DFT results

Compound; Space group; Method; Result
MgGaAlO4; Imma, orthorhombic; PBEsol; "lattice parameter a 5.780 Å; cell length b 5.858 Å; c-axis length 8.255 Å"
In3NAs2; P3m1; r²SCAN; "lattice parameter a 4.052 Å; c-axis length 10.08 Å"